Within PET-OMat-S (machine-learned potential), hexagonal Ru₄SnN₂O in P6̄m2 (remark: without LO-TO splitting) is found to have a maximum zone-center phonon frequency (no LO-TO splitting) of 469 cm^-1.